DFT results

Calculations on CrLaGe3 (P6_3/mmc) with DFT-r2SCAN yield a mass density of 6.85 g/cc, a formation energy with respect to competing phases of 3 meV per atom, a cohesive energy of 4.31 eV/atom and a DOS at the Fermi level of 0.27 per eV per atom. Calculations on CsN2 (Immm) with r²SCAN+rVV10 yield a mass density of 3.64 g/cc, a cohesive energy of 3.75 eV/atom and a DOS at the Fermi level of 0.451 per eV per atom. With r²SCAN+rVV10, we obtain for orthorhombic perovskite TiBaO3 a mass density of 6.04 g/cc, a formation energy with respect to competing phases of -48 meV per atom and a cohesive energy of 6.63 eV/atom. Experimentally, TiBaO3 (phase not stated) has a density of 5.9 g/cm³ (described as isotropic). With DFT-PBE, we obtain for antifluorite Ir2P a mass density of 15.83 g/cc, a formation energy with respect to competing phases of -27 meV per atom, a cohesive energy of 6.45 eV/atom and a DOS at the Fermi level of 0.29 per eV per atom. Measurements on it find a density of 16.163 g/cm³ (x-ray). With DFT-r2SCAN, we obtain for Ni4Al3Si (R3) a mass density of 6.10 g/cc, a formation energy with respect to competing phases of 0 meV per atom, a cohesive energy of 4.89 eV/atom and a DOS at the Fermi level of 0.24 per eV per atom. With DFT-r2SCAN, we obtain for Na3LiMo2O8 (C2/c) a mass density of 3.61 g/cc, a formation energy with respect to competing phases of 17 meV per atom and a cohesive energy of 5.01 eV/atom. Calculations on CaSnB2O6 (R-3) with DFT-PBEsol yield a mass density of 4.17 g/cc. Experiment gives it a density of 4.2 g/cm³ (nordenskioldine, dolomite type, measured specific gravity). Calculations on ThPtGe (F-43m) with r²SCAN+rVV10 yield a mass density of 11.55 g/cc, a formation energy with respect to competing phases of 134 meV per atom and a cohesive energy of 6.56 eV/atom. With DFT-r2SCAN, we obtain for CoMnScSi2 (I-4m2) a mass density of 5.01 g/cc, a formation energy with respect to competing phases of 26 meV per atom, a cohesive energy of 4.89 eV/atom and a DOS at the Fermi level of 0.40 per eV per atom. With DFT-r2SCAN, we obtain for KSiBO4 (P312) a mass density of 2.89 g/cc and a cohesive energy of 5.99 eV/atom. Calculations on Rh3AcB (Pm-3m) with r²SCAN+rVV10 yield a mass density of 11.38 g/cc, a formation energy with respect to competing phases of -26 meV per atom, a cohesive energy of 6.17 eV/atom and a DOS at the Fermi level of 0.54 per eV per atom. Calculations on OsFeTiSi (F-43m) with DFT-r2SCAN yield a mass density of 10.66 g/cc, a formation energy with respect to competing phases of 41 meV per atom and a cohesive energy of 6.13 eV/atom. With r²SCAN+rVV10, we obtain for BiY2O2 (I4/mmm) a mass density of 6.98 g/cc, a formation energy with respect to competing phases of -71 meV per atom, a cohesive energy of 6.38 eV/atom and a DOS at the Fermi level of 0.12 per eV per atom. Calculations on TaBaN2 (P4/nmm) with DFT-PBE yield a mass density of 8.28 g/cc, a formation energy with respect to competing phases of 132 meV per atom, a cohesive energy of 6.12 eV/atom and a DOS at the Fermi level of 0.60 per eV per atom. With r²SCAN+rVV10, we obtain for SnThCl6 (P-6) a mass density of 4.54 g/cc, a formation energy with respect to competing phases of 8 meV per atom and a cohesive energy of 4.28 eV/atom. Calculations on NbFeRa2O6 (I4/mmm) with DFT-r2SCAN yield a mass density of 8.25 g/cc, a formation energy with respect to competing phases of 12 meV per atom and a cohesive energy of 5.85 eV/atom.